Calculated properties

Cd2 O7 Re2 [Fd3̄m, #227] by BEEF-vdW => spin moment per Re atom 0.53 μB